Computed values

formula	space group	system	method	remark	result
gas-phase dissociative electron attachment e⁻ + InMe2(iPr) → InMe2⁻ + iPr	-	-	ωB97M-V//ωB97X-D3(BJ)	not checked against measurements	thermodynamic energy threshold E_thr at 0 K 1.06 eV
gaseous WF	-	name: tungsten monofluoride	binary-encounter-Bethe (BEB) theory on Hartree-Fock orbitals with an ωB97M-V threshold	not checked against measurements; its ionization threshold is unsure; Hartree-Fock's electronic state may differ from DFT's	total electron-impact ionization cross section Q_ion(10 eV) 0.336 Å²; total electron-impact ionization cross section Q_ion(12 eV) 1.07 Å²; total electron-impact ionization cross section Q_ion(15 eV) 2.03 Å²; total electron-impact ionization cross section Q_ion(20 eV) 3.43 Å²; total electron-impact ionization cross section Q_ion(30 eV) 5.18 Å²; total electron-impact ionization cross section Q_ion(50 eV) 6.38 Å²
Ru(0001) (clean surface)	-	C atom (bonded to 3 H and Si; one of 6 alike) of intact adsorbed SiMe3(NHSiMe3), coverage 0.99 per nm²	r²SCAN ΔSCF on r²SCAN+rVV10 geometries	not checked against measurements; at best metastable, as a reacted form is lower; the hole is probably overscreened in this small cell; a charge-transfer final state, so the main line may lie higher	core-level C 1s binding-energy shift (relative to C bonded to 3 H and Si in gaseous SiMe3(NHSiMe3), after adding the adsorbate-free surface's work function) 0.18 eV; final-state (screening) part of the C 1s shift (relative to C bonded to 3 H and Si in gaseous SiMe3(NHSiMe3), after adding the adsorbate-free surface's work function) -1.05 eV
WSi2 (tungsten disilicide)	I4/mmm	interstitial nickel diffusion	r2SCAN	not checked against measurements; a lower path may be missing	Em in the (001) plane 3.95 eV; upper bound on the migration barrier for three-dimensional diffusion 4.23 eV